Computed values

B19 MoIr (Pmma), (110) surface, 5.9 Å film by DFT (PBE) => average nearest-neighbour interatomic distance 2.571 Å, film thickness (nucleus to nucleus) 4.463 Å, minimum nearest-neighbour distance 2.518 Å